{"compound": "Sr4Zn3F14", "space_group": "P-62m, no. 189", "system": "point defect S_F (site 4 of 4), 1-in-28 replacement", "method": "PBEsol", "total spin magnetic moment of the cell [μ_B]": 1, "largest single-site spin moment (m_max) [μ_B]": 0.545}
{"compound": "Ag3SbF12", "space_group": "P-1, no. 2", "system": "point defect v_F⁰ (site 4 of 6), 32-atom simulation cell", "method": "r2SCAN", "remark": "doubtful", "total spin magnetic moment of the cell [μ_B]": 1}
{"compound": "Ca2VMnO7", "space_group": "Cm", "system": "neutral O vacancy (site 3 of 5), 33-atom cell", "method": "r2SCAN", "total spin magnetic moment of the cell [μ_B]": 8, "largest single-site spin moment (m_max) [μ_B]": 2.364}
{"compound": "MgPb2Se3", "space_group": "P-3m1, no. 164", "system": "point defect Pb_Se⁰ (site 4 of 4), 48-atom simulation cell", "method": "r2SCAN", "remark": "doubtful: the moment doesn't fit the electron count, so bands are partly filled on this k-mesh", "total spin magnetic moment of the cell [μ_B]": 1.778, "largest single-site spin moment (m_max) [μ_B]": 0.545}
{"compound": "Ta2VO6", "space_group": "P42/mnm, no. 136", "system": "point defect Ru_V, 1-in-4 replacement", "method": "PBEsol", "remark": "not the ground state; doubtful: the moment doesn't fit the electron count, so bands are partly filled on this k-mesh", "total spin magnetic moment of the cell [μ_B]": 8.333, "largest single-site spin moment (m_max) [μ_B]": 1.920}
{"compound": "AgGa2AsSe2", "space_group": "I-4m2, no. 119", "system": "point defect Sn_Ga, 1-in-10 replacement", "method": "r2SCAN+D3(BJ)", "total spin magnetic moment of the cell [μ_B]": 0.926, "largest single-site spin moment (m_max) [μ_B]": 0.154}
{"compound": "CuF3", "system": "point defect Br_F in a sheet, 1-in-24 replacement", "method": "r2SCAN", "remark": "doubtful: two programs disagree under PBEsol", "total spin magnetic moment of the cell [μ_B]": 16, "largest single-site spin moment (m_max) [μ_B]": 1.202}
{"compound": "CdCoC2O6", "space_group": "R-3, no. 148", "system": "point defect Cl_O, 1-in-24 replacement", "method": "LDA", "total spin magnetic moment of the cell [μ_B]": 11, "largest single-site spin moment (m_max) [μ_B]": 2.447}
{"compound": "SbTe", "space_group": "P-3m1", "system": "Pd substituting for Sb (site 2 of 3), 1 in 24", "method": "rVV10", "remark": "doubtful", "total spin magnetic moment of the cell [μ_B]": 1.046}
{"compound": "Ba2Bi2Se5", "space_group": "P-3m1, no. 164", "system": "point defect Bi_Se⁰ (next to 6 Ba), 36-atom simulation cell", "method": "PBEsol+SOC", "remark": "doubtful: the moment doesn't fit the electron count, so bands are partly filled on this k-mesh", "total spin magnetic moment of the cell [μ_B]": 0.721, "largest single-site spin moment (m_max) [μ_B]": 0.181, "max. abs. orbital moment on a single atom [μ_B]": 0.116}
{"compound": "InGaPAs", "space_group": "P2, no. 3", "system": "point defect v_P⁰ (site 1 of 2), 24-atom simulation cell", "method": "PBEsol", "remark": "doubtful", "total spin magnetic moment of the cell [μ_B]": 0.333, "largest single-site spin moment (m_max) [μ_B]": 0.045}
{"compound": "Rb2CoS2", "space_group": "Ibam, no. 72", "system": "point defect P_S, dopant: P, 25%", "method": "HSE06", "remark": "not the ground state", "total spin magnetic moment of the cell [μ_B]": 5, "largest single-site spin moment (m_max) [μ_B]": 2.119}
{"compound": "In6AlP5Sb2", "space_group": "R3m", "system": "S substituting for P (site 2 of 5), 20% S", "method": "HSE06", "remark": "doubtful: the k-mesh, or the interpolation on it, may be too coarse", "total spin magnetic moment of the cell [μ_B]": 0.465, "largest single-site spin moment (m_max) [μ_B]": 0.105}
{"compound": "In2Ga3P5", "space_group": "I-4m2, no. 119", "system": "point defect v_Ga⁰ (site 2 of 2), 30-atom simulation cell", "method": "PBEsol", "remark": "doubtful", "total spin magnetic moment of the cell [μ_B]": 0.286, "largest single-site spin moment (m_max) [μ_B]": 0.035}
{"compound": "Ge2MnSe4", "space_group": "R-3m", "system": "Ti substituting for Mn, 1 in 4", "method": "HSE06", "total spin magnetic moment of the cell [μ_B]": 11.57, "largest single-site spin moment (m_max) [μ_B]": 4.250}
{"compound": "zinc blende GaN", "system": "point defect Ru_Ga, 1-in-16 replacement", "method": "r2SCAN+D3(BJ)", "total spin magnetic moment of the cell [μ_B]": 0.926, "largest single-site spin moment (m_max) [μ_B]": 0.474}
{"compound": "Cs2AuH5", "space_group": "I4mm, no. 107", "system": "point defect Ba_Cs, 1-in-8 replacement", "method": "LDA", "remark": "doubtful", "total spin magnetic moment of the cell [μ_B]": 0.392, "largest single-site spin moment (m_max) [μ_B]": 0.025}
{"compound": "W2Se3Te", "space_group": "P-6m2", "system": "neutral W vacancy (site 3 of 3), 36-atom cell", "method": "TM", "remark": "doubtful: the moment doesn't fit the electron count, so bands are partly filled on this k-mesh", "total spin magnetic moment of the cell [μ_B]": 1.208, "largest single-site spin moment (m_max) [μ_B]": 0.107}
{"compound": "ε-InSe", "system": "point defect Zn_In (site 2 of 2), 1-in-16 replacement", "method": "LDA", "remark": "doubtful", "total spin magnetic moment of the cell [μ_B]": 0.000, "largest single-site spin moment (m_max) [μ_B]": 0.000}
{"compound": "Mg3BN3", "space_group": "P63/mmc, no. 194", "system": "point defect Ge_B, dopant: Ge, 16.7%", "method": "r2SCAN", "total spin magnetic moment of the cell [μ_B]": 1, "largest single-site spin moment (m_max) [μ_B]": 0.197}
{"compound": "MgSO4", "space_group": "Pmn21", "system": "Ag substituting for Mg, 1 in 4", "method": "r2SCAN+D3(BJ)", "total spin magnetic moment of the cell [μ_B]": 1, "largest single-site spin moment (m_max) [μ_B]": 0.511}
{"compound": "Hf2TiSiC4", "space_group": "P3m1, no. 156", "system": "point defect Nb_Ti, 1-in-4 replacement", "method": "PBEsol", "remark": "doubtful", "total spin magnetic moment of the cell [μ_B]": 0.216, "largest single-site spin moment (m_max) [μ_B]": 0.007}
{"compound": "RbHSeO4", "space_group": "P1, no. 1", "system": "point defect F_O (site 5 of 12), dopant: F, 4.17%", "method": "WC", "total spin magnetic moment of the cell [μ_B]": 1, "largest single-site spin moment (m_max) [μ_B]": 0.262}
{"compound": "K2Li2ZrTe4", "space_group": "C222", "system": "Sc substituting for Zr, 1 in 4", "method": "r2SCAN", "remark": "doubtful", "total spin magnetic moment of the cell [μ_B]": 0.249, "largest single-site spin moment (m_max) [μ_B]": 0.044}
{"compound": "Mg3Nb6O11", "space_group": "P-3m1, no. 164", "system": "point defect Zr_Nb, 1-in-12 replacement", "method": "r2SCAN", "total spin magnetic moment of the cell [μ_B]": 1, "largest single-site spin moment (m_max) [μ_B]": 0.094}
{"compound": "Cd3SnTe4", "space_group": "I-42m, no. 121", "system": "point defect v_Sn⁰, 32-atom simulation cell", "method": "vdW-DF2", "remark": "doubtful", "total spin magnetic moment of the cell [μ_B]": 0.000}
{"compound": "Ba3ScFe2O9", "space_group": "P-3m1, no. 164", "system": "point defect Sc_Ba⁰ (site 2 of 2), 30-atom simulation cell", "method": "HSE12s", "total spin magnetic moment of the cell [μ_B]": 15, "largest single-site spin moment (m_max) [μ_B]": 4.202}
{"compound": "MgZnO2", "space_group": "C222", "system": "neutral Mg vacancy (site 2 of 2), 24-atom cell", "method": "LDA", "total spin magnetic moment of the cell [μ_B]": 2, "largest single-site spin moment (m_max) [μ_B]": 0.479}
{"compound": "ScSbO4", "space_group": "P21/c, no. 14", "system": "point defect v_Sb⁰, 24-atom simulation cell", "method": "PBEsol", "total spin magnetic moment of the cell [μ_B]": 5, "largest single-site spin moment (m_max) [μ_B]": 1.017}
{"compound": "ZnGa2O4", "space_group": "I41/amd, no. 141", "system": "point defect Ag_Ga, 1-in-8 replacement", "method": "PBEsol", "remark": "doubtful: the moment doesn't fit the electron count, so bands are partly filled on this k-mesh", "total spin magnetic moment of the cell [μ_B]": 1.833, "largest single-site spin moment (m_max) [μ_B]": 0.645}
{"compound": "Al3PO7", "space_group": "R3m, no. 160", "system": "point defect v_Al⁰, 33-atom simulation cell", "method": "r2SCAN", "total spin magnetic moment of the cell [μ_B]": 3, "largest single-site spin moment (m_max) [μ_B]": 0.628}
{"compound": "Sr3Al2MoO9", "space_group": "P-3m1, no. 164", "system": "point defect N_O (next to 1 Al and 1 Mo), dopant: N, 3.7%", "method": "r2SCAN", "total spin magnetic moment of the cell [μ_B]": 1, "largest single-site spin moment (m_max) [μ_B]": 0.115}